At the GGA-PBEsol level, a selenium substitutional on arsenic (Se_As) (next to 3 Al and 1 Ga) in Ga4Al3BN4As4 [P3m1] (1 out of 8) shows a ΔE_sub of -0.81 eV.